DFT (LDA) predicts that Pb2InN in No. 63 has an electronic DOS in a window of about ±0.2 eV centered on the Fermi energy of 0.418 states/eV per atom.
DFT-PBE predicts that InGaPSb in No. 160 (+3% uniaxial strain along [11-20]) has an electronic DOS in a window of about ±0.2 eV centered on the Fermi energy of 0.151 states/eV per atom, a Fermi velocity averaged over the Fermi surface of 3.415 10⁵ m/s, a strain energy of 3.830 meV per atom and a uniaxial stress σ (positive in tension) of 1.481 GPa.
AM05 gives LaCo2Ge2 in No. 139 an electronic DOS in a window of about ±0.2 eV centered on the Fermi energy of 0.881 states/eV per atom.
Experiment gives CaSi (Cmcm) at ambient pressure a melting point of 1324 °C, or 1597 K. DFT-PBEsol predicts that CrB-type CaSi (at 2 GPa) has an electronic DOS in a window of about ±0.2 eV centered on the Fermi energy of 0.462 states/eV per atom and a T_m of 1655 K.
WC predicts that MoReSe4 in No. 187 (at 4.5 GPa) has an electronic DOS in a window of about ±0.2 eV centered on the Fermi energy of 0.503 states/eV per atom.
DFT-r2SCAN predicts that IrRu3 in No. 221 has an electronic DOS in a window of about ±0.2 eV centered on the Fermi energy of 0.892 states/eV per atom and a Fermi velocity averaged over the Fermi surface of 6.854 10⁵ m/s.
PW91 predicts that ZrTi2N3 in No. 164 (+3% biaxial strain in the (10-10) plane) has an electronic DOS in a window of about ±0.2 eV centered on the Fermi energy of 0.399 states/eV per atom.
rSCAN predicts that Ta2CrMoP4 in No. 156 has an electronic DOS in a window of about ±0.2 eV centered on the Fermi energy of 0.511 states/eV per atom.
DFT-PBE predicts that LiRh3 in No. 44 has an electronic DOS in a window of about ±0.2 eV centered on the Fermi energy of 0.908 states/eV per atom and a Fermi velocity averaged over the Fermi surface of 4.009 10⁵ m/s.
DFT-PBE predicts that W3GeSi5 in Cm (remark: doubtful) has an electronic DOS in a window of about ±0.2 eV centered on the Fermi energy of 0.109 states/eV per atom.
vdW-DF-cx predicts that Ni2Cu3Al3 in No. 12 (on the lattice of Ag2Cu3Al3) has an electronic DOS in a window of about ±0.2 eV centered on the Fermi energy of 0.457 states/eV per atom.
DFT-r2SCAN gives Sr2HfFeO6 in No. 225 (-0.8% biaxial strain in the (001) plane) (remark: doubtful) an electronic DOS in a window of about ±0.2 eV centered on the Fermi energy of 0.384 states/eV per atom, a spin polarization near the Fermi level of -100 % and a strain energy of 2.399 meV per atom.
DFT (LDA) gives LiRhGa2 in Fm-3m an electronic DOS in a window of about ±0.2 eV centered on the Fermi energy of 0.378 states/eV per atom, a Fermi velocity averaged over the Fermi surface of 8.388 10⁵ m/s, a polycrystalline shear modulus in the Voigt-Reuss-Hill approximation of 40.73 GPa, a Hill Young's modulus E_H of 110.6 GPa, an elastic constant C11 of 143.9 GPa and an elastic constant C12 of 122.0 GPa.
vdW-DF gives Ni4CuIn5 in No. 83 an electronic DOS in a window of about ±0.2 eV centered on the Fermi energy of 0.399 states/eV per atom.
DFT-PBE gives TaMoRuCo in No. 47 an electronic DOS in a window of about ±0.2 eV centered on the Fermi energy of 1.028 states/eV per atom and a Fermi velocity averaged over the Fermi surface of 4.510 10⁵ m/s.
DFT-PBEsol gives Fe5Pt3Ni2 in No. 123 (-0.75% uniaxial strain along [100]) an electronic DOS in a window of about ±0.2 eV centered on the Fermi energy of 0.687 states/eV per atom, a spin polarization near the Fermi level of -43.51 %, a highest spin magnetic moment among all atomic sites of 2.745 μB, a strain energy of 0.682 meV per atom and a uniaxial stress σ (positive in tension) of -2.358 GPa.
LAK predicts that TiPdZn2 in Fm-3m (+2.4% uniaxial strain along [110]) has an electronic DOS in a window of about ±0.2 eV centered on the Fermi energy of 0.457 states/eV per atom and a Fermi velocity averaged over the Fermi surface of 3.225 10⁵ m/s.
DFT-PBEsol predicts that HfNb3Si4 in Pm has an electronic DOS in a window of about ±0.2 eV centered on the Fermi energy of 0.528 states/eV per atom.
DFT (LDA) gives C15 ZrZn2 an electronic DOS in a window of about ±0.2 eV centered on the Fermi energy of 1.231 states/eV per atom.
r2SCAN+D4 predicts that Se in No. 51 (+1.5% biaxial strain in the (001) plane) has an electronic DOS in a window of about ±0.2 eV centered on the Fermi energy of 0.465 states/eV per atom and a Fermi velocity averaged over the Fermi surface of 10.19 10⁵ m/s.
DFT-PBE predicts that TaWTi in P3m1 has an electronic DOS in a window of about ±0.2 eV centered on the Fermi energy of 1.291 states/eV per atom and a Fermi velocity averaged over the Fermi surface of 2.965 10⁵ m/s.
optB88-vdW gives NbMo3C2N2 in No. 6 (-2.4% biaxial strain in the (010) plane, other dimensions held) an electronic DOS in a window of about ±0.2 eV centered on the Fermi energy of 0.269 states/eV per atom.
SCAN gives AlAg in No. 221 an electronic DOS in a window of about ±0.2 eV centered on the Fermi energy of 0.407 states/eV per atom and a Fermi velocity averaged over the Fermi surface of 8.685 10⁵ m/s.
rev-vdW-DF2 predicts that TaVSe5 in No. 107 (at 1 GPa) has an electronic DOS in a window of about ±0.2 eV centered on the Fermi energy of 0.675 states/eV per atom.
DFT-PBE gives an atomically thin sheet of HfNbSe2Te2 an electronic DOS in a window of about ±0.2 eV centered on the Fermi energy of 0.537 states/eV per atom.
DFT-PBE gives RuCu in No. 187 an electronic DOS in a window of about ±0.2 eV centered on the Fermi energy of 1.278 states/eV per atom and a Fermi velocity averaged over the Fermi surface of 3.566 10⁵ m/s.
RPBE predicts that Sn2SeTe3 in No. 6 (remark: doubtful) has an electronic DOS in a window of about ±0.2 eV centered on the Fermi energy of 0.123 states/eV per atom.
DFT-PBEsol predicts that Ce2YO3 in No. 164 (remark: doubtful) has an electronic DOS in a window of about ±0.2 eV centered on the Fermi energy of 1.039 states/eV per atom.
PW91 predicts that Li2ScTaRh4 in No. 166 has an electronic DOS in a window of about ±0.2 eV centered on the Fermi energy of 0.456 states/eV per atom.
PBE+D3 gives In2NSb in No. 160 an electronic DOS in a window of about ±0.2 eV centered on the Fermi energy of 0.358 states/eV per atom and a Fermi velocity averaged over the Fermi surface of 4.800 10⁵ m/s.
DFT-PBEsol gives ZrTiGe2Si2 in No. 5 (+3% biaxial strain in the (001) plane) an electronic DOS in a window of about ±0.2 eV centered on the Fermi energy of 0.348 states/eV per atom, a strain energy of 22.45 meV per atom and an average in-plane stress (σ_xx + σ_yy)/2 (tensile > 0) of 7.179 GPa.
DFT-r2SCAN gives D019 YAl3 in No. 194 (-1.2% biaxial strain in the (0001) plane) an electronic DOS in a window of about ±0.2 eV centered on the Fermi energy of 0.313 states/eV per atom and an average in-plane stress (σ_xx + σ_yy)/2 (tensile > 0) of -2.047 GPa.